In8AlGaP2As8 (Pm) / rSCAN (remark: doubtful: it includes the strain energy of another functional's geometry) / energy of mixing from In4AlPAs4 and In4GaPAs4 in the R3m structure: 0.756 meV/atom